{"compound": "O vacancy near the interface of nitrided SiO2 on 4H-SiC(11-20)", "system": "interface 1, depth 2.6 Å into a-SiO₂, 2 silicon neighbors", "method": "DFT-r2SCAN", "remark": "one site in one model; shallow levels aren't counted", "stable charge state q for all Fermi levels in the 4H-SiC gap [e]": 0.00}